Within PBEsol, Mg₃In₃SiGe (#6) ((1+1) SL) is found to have a N(E) within ~0.4 eV of E_F of 0.369 states/eV per atom.

A free-standing 2D crystal of CrSe₂ (double layer, interlayer rotation 180°, Se at the Cr top site) was studied in r2SCAN+rVV10, where its work function equals 6.06 eV.

ordered Al₂Sb₀.₅As₀.₅Bi (#115) ((1+1) SL) was studied in MACE-MPA-0 (machine-learned potential), where its formation enthalpy equals -0.08 eV/atom.

LaCeBr6 (P-6) was studied in MACE-MPA-0 (machine-learned potential), where its bulk modulus equals 24 GPa.

ordered Mg₀.₅Zn₀.₅Se (#26) ((1+1) SL) was studied in LDA, where its theoretical VBM–CBM gap equals 1.82 eV.

Within PBE, Mn₆Zn₂CN (#123) (remark: doubtful) is found to have a net magnetic moment μ of 1.00 μB per atom.

A free-standing 2D crystal of WS₂ (double layer, interlayer rotation 180°, S–S eclipsed across the interface) was studied in r2SCAN+rVV10, where its unit-cell parameter a equals 3.172 Å, its mean nearest-neighbor separation equals 2.408 Å, its geometric thickness (center to center of the outermost atoms) equals 9.951 Å and its spacing d between monolayer centers in the bilayer equals 6.824 Å.

Within SevenNet-0 (machine-learned potential), CrFe (Pm-3m) (1 + 1 superlattice) is found to have a bulk modulus of 249 GPa.

face-centered cubic Co was studied in AM05, where its theoretical VBM–CBM gap equals 0.00 eV. In the lab, it shows a band gap of 0 eV (A1, metallic, no gap).

A sheet of Ga2SeS (two layers, turned 180°, S over Se) was studied in PBE+D3+SOC (remark: doubtful), where its valence band maximum below the vacuum level equals 5.50 eV.

A free-standing 2D crystal of Sb₂Se₂Te (bilayer, parallel stacking, Se over Se) was studied in r2SCAN+D3(BJ), where its theoretical VBM–CBM gap equals 0.90 eV.

Within EAM (force field), FeMoCo₃Pt₃ (#25) ((2+2) SL) is found to have a G_VRH of 52.39 GPa and a modulus of elasticity (Hill average) of 144.9 GPa.

ordered Na₂Si₀.₅Ge₀.₅O₃ (#8) ((1+1) SL) was studied in PBE (remark: doubtful: it includes the strain energy of another functional's geometry), where its formation enthalpy equals -2.01 eV/atom.

A free-standing 2D crystal of HfSSe (bilayer, 0° twist, S atop Hf) was studied in PBE+D3(BJ) (remark: doubtful), where its valence band maximum below the vacuum level equals 5.72 eV.

ordered Sn₀.₅Ge₀.₅Se₀.₅S₀.₅ (#8) ((2+2) SL) was studied in PBEsol, where its largest normal-mode wavenumber at the simulation cell's Brillouin-zone center equals 227.8 cm^-1.

TaO2F (P4/mmm) was studied in PBEsol, where its atomic volume equals 15.2 A^3/atom.

A free-standing 2D crystal of ordered In₀.₅Ga₀.₅S (two monolayers stacked with a 180° twist, sulfur over hollow sites) was studied in HSE06, where its theoretical minimum vertical band gap equals 2.400 eV.

Within r2SCAN, HgPbMg₂Se₄ (#156) ((2+2) SL) is found to have a conduction-band effective mass of 0.17 mₑ.

Within PBE, TiNbRu₂Al₄ (#115) is found to have an atomic volume of 15.0 A^3/atom.

ordered PbSnSTe₀.₅Se₀.₅ (#6) ((3+3) SL) was studied in PET-OMat-S (machine-learned potential), where its formation enthalpy equals -0.44 eV/atom.

V3Ni (Pm-3n) was studied in LDA, where its theoretical VBM–CBM gap equals 0.00 eV. In experiments on it, the band gap is 0 eV (A15, a metal, no gap).

ordered NbAs₀.₅P₀.₅ (#44) was studied in PBE, where its formation enthalpy equals -0.86 eV/atom.

Within PBE+D3(BJ), a free-standing 2D crystal of NbSeTe (bilayer, 0° twist, Se atop Te) (remark: doubtful) is found to have a work function of 5.00 eV.

Within HSE06@PBE, ordered In₀.₅Al₀.₂₅Ga₀.₂₅S₀.₂₅Se₀.₇₅ (#156) ((2+2) SL) is found to have a theoretical VBM–CBM gap of 1.27 eV.